Calculated properties

Crystal	Space group	Case	Functional	Remark	Result
RbKSe₅ (010) surface	Cm, no. 8	21.0 Å thick film	r2SCAN+D3(BJ)	-	electron affinity χ 3.49 eV
Hf₄NbN₅	I4/m, no. 87	-	r2SCAN+SOC	-	DOS within ~0.4 eV of EF 0.255 states/eV per atom
YScIr	Pnma	(001) surface, 12.8 Å film	vdW-DF-C09	doubtful: it includes the strain energy of another functional's geometry	surface energy 1.57 J m-2
Cd₄Al₆O₁₂S	I4̄3m, no. 217	neutral aluminum antisite on the cadmium site, 46-atom host supercell, chemical potentials taken from the elemental phases	r2SCAN+rVV10	doubtful: it includes the strain energy of another functional's geometry	formation energy E_f -1.55 eV
Ba₂In₂Bi₂P	C2/m, no. 12	tin atom occupying a bismuth lattice site, substitution level 1/8	BEEF-vdW	doubtful: it includes the strain energy of another functional's geometry	substitution energy 0.13 eV
LaCrS3	Pnma	(010) surface, 5.7 Å film	PBEsol	-	workfunction 4.71 eV
TlSe-type In₀.₅Ga₀.₅Te	-	-	PBEsol	-	c44 21.90 GPa; ν_VRH 0.237; vL (polycrystal) 2.957 km/s; polycrystalline shear wave velocity 1.736 km/s; Debye temperature (elastic) 188.0 K
Sn₃PbF₁₂	P4/mmm, no. 123	-	HSE06	-	cell volume per atom 21.8 A^3/atom